Computed values

With r2SCAN shifted to the HSE06 gap, we obtain for beta-Cl$_2$Cu$_5$O$_8$Se$_2$ a refractive index for 589 nm light polarised at an angle of 30° to the a-axis of 2.14, an index of refraction for b-polarized light (589 nm) of 2.22 and a RI at 589 nm (24° from the c axis) of 2.26.